DFT results

Ga₄Al₄P₇As (space group #156), uniaxial strain ∥ [0001]: +1%
functional: PBEsol
atomic volume: 21 A^3/atom